| compound | symmetry | theory | result |
|---|---|---|---|
| calcium gallium chloride (CaGaCl3) | R3c | DFT (r2SCAN) | ω_max(Γ) without LO-TO splitting 251 1/cm; position of the strongest IR band 247 1/cm; relative contribution of the strongest band to the total infrared intensity 33 %; I_IR of the most intense line 351 km/mol per formula unit; total IR intensity per unit volume 7.36 km/mol per Å³ |
| lanthanum palladium silicide (LaPd2Si2) | I4/mmm | DFT (r2SCAN) | ω_max(Γ) without LO-TO splitting 359 1/cm; wavenumber of the softest optical phonon 97 1/cm; in-phase vibration frequency of La and its periodic replicas 112 1/cm |
| orthorhombic barium chloride | Pnma | r2SCAN+rVV10 | ω_max(Γ) without LO-TO splitting 211 1/cm; frequency of the most intense Raman mode in the 120–400 cm⁻¹ range 189 1/cm; Raman scattering efficiency of the strongest peak in the 120–400 cm⁻¹ range 20.0 10⁻⁹ per cm and steradian; total Raman efficiency S_tot in the 120–400 cm⁻¹ window without LO lines 91.6 10⁻⁹ per cm and steradian; integrated intensity of the strongest Raman peak between 120 and 400 cm⁻¹ relative to the whole spectrum 14 % |
| titanium oxysulfate | P4/n | r2SCAN+rVV10 | ω_max(Γ) without LO-TO splitting 1190 1/cm; Raman scattering efficiency of the strongest peak in the 120–400 cm⁻¹ range 158.3 10⁻⁹ per cm and steradian; total Raman efficiency S_tot in the 120–400 cm⁻¹ window without LO lines 351.5 10⁻⁹ per cm and steradian; integrated intensity of the strongest Raman peak between 120 and 400 cm⁻¹ relative to the whole spectrum 6 % |